Computed values

Calculations on a (010)-oriented film of NiRb2S2 (~11 Å thick, indexed on the ordered crystal's axes, outermost S replaced by Te) with DFT (PBEsol) yield a calculated band-gap energy of 0.00 eV.

With SOGGA, we obtain for a (11-20) film of ZrAuGa (about 9 Å thick, with Zn for the outermost Au) a calculated band-gap energy of 0.00 eV.

With HISS, we obtain for V7Ru5 (Cmmm) a calculated band-gap energy of 0.00 eV.

With DFT (LDA), we obtain for Cd2GeP4Pb (No. 82) a calculated band-gap energy of 0.16 eV.